Computed values

transition-state theory on rev-vdW-DF2//r2SCAN+rVV10 run on bare TiSi2 (C54) (001), reaction [C4H9S]* + Ru(tmm)(CO)3 → [C4H9S]Ru(tmm)(CO)2* + CO (Ru(tmm)(CO)3 = tricarbonyl(trimethylenemethane)ruthenium) at a full inhibitor layer of butanethiol (bound by BuSH → C4H9S* + H*; 5.1 per nm²), less one molecule per cell,, lateral cell area 1.57 nm², under 10 Pa of gas (remark: not checked against measurements; a higher saddle may lie on the way; an unconfirmed saddle; other bonds change too; the slab has a lower form; with estimated vibrations) finished: log10 of the net rate per site in s⁻¹ at 150 °C, ignoring competing reactions = -20.6, log10 of the net rate per site in s⁻¹ at 250 °C, ignoring competing reactions = -17.1, log10 of the net rate per site in s⁻¹ at 350 °C, ignoring competing reactions = -14.7
transition-state theory on rev-vdW-DF2//r2SCAN+rVV10 run on a-Si3N4 with 4.3 NH2/nm² and 4.3 NH/nm², reaction [C2H4S2]H* + HfCl4 → [C2H4S2]HfCl3* + HCl at a full inhibitor layer of 1,2-ethanedithiol (bound by ethanedithiol + NH2* → C2H5S2* + NH3; 3.4 per nm²), less one molecule per cell,, lateral cell area 1.16 nm², under 10 Pa of gas (remark: not checked against measurements; a lower path may exist; its edge-sharing tetrahedra may be unusually reactive; one patch of a glass that a learned potential made; the reference layer relaxed to a lower form; the slab has a lower form; with estimated vibrations) finished: log10 of the net rate per site in s⁻¹ at 150 °C, ignoring competing reactions = -4.3, log10 of the net rate per site in s⁻¹ at 250 °C, ignoring competing reactions = -3.5, log10 of the net rate per site in s⁻¹ at 350 °C, ignoring competing reactions = -3.0